CCSD(T) with measured sublimation enthalpies gives the reaction Ru(EtCp)(dmpd)(g) + 14 NH3(g) → Ru(s) + 14 HCN(g) + 24 H2(g) (dmpd: 2,4-dimethylpentadienyl) a reaction enthalpy at 298 K of 24.46 eV.

CCSD(T) with measured sublimation enthalpies gives the reaction Mo(CH2CHCH2)Cp(CO)2(g) + 16/3 O3(g) → Mo(s) + 8 CO2(g) + 2 CO(g) + 5 H2(g) a reaction enthalpy at 298 K of -41.57 eV.

ωB97M-V with measured sublimation enthalpies gives the reaction 1/2 [RhCl(CO)2]2(g) + 1/6 (CH3)2NNH2(g) → Rh(s) + 1/3 HCN(g) + 2 CO(g) + HCl(g) (remark: this method missed its lab check) a reaction enthalpy at 298 K of 0.89 eV.

CCSD(T) with measured sublimation enthalpies gives the reaction Ir(MeCp)(chd)(g) + 12 NH3(g) → Ir(s) + 12 HCN(g) + 39/2 H2(g) (chd: 1,3-cyclohexadiene) a reaction enthalpy at 298 K of 19.96 eV.